Computed values

r2SCAN+rVV10 gives wurtzite InN, 180° domain wall, (31-40) wall plane (stepped IDB* (a kink each 3½ cells), propagating through movement of those kinks, under +2% c-plane biaxial strain) (remark: not checked against measurements; one structure has almost no gap; small changes of the gap are unreliable) a calculated energy band gap (of a single domain, on the supercell's k-mesh) of 0.12 eV, a calculated energy band gap (with the walls, on the supercell's k-mesh) of 0.01 eV, a valence band maximum referenced to the monodomain VBM of 0.08 eV and a conduction band edge energy referenced to the single-domain conduction band edge of -0.02 eV.
r2SCAN with semicore states predicts that a Ga atom (bonded to 4 O at 1.82 to 1.86 Å) in amorphous InGaZnO4 (cooled at 270 K/ps) (defect-free, quenched sample 5) (remark: such values missed their lab check; a learned potential made the glass) has a NQCC C_Q for Ga-71 of 17.1 MHz.